When the (0001) hcp Pd surface (P6₃/mmc, No. 194) (slab thickness = 9.1 Å) is calculated with PW91, the surface energy σ is 1.35 J/m^2. When Pd (fcc, Fm-3m) is measured, the mean surface energy is 2.1 J/m².